With DFT (r2SCAN), we obtain for La3PtO7 (Cmcm) a mean Bader charge (La) of 2.15 e, a mean Bader charge (Pt) of 1.75 e and a mean Bader charge (O) of -1.17 e.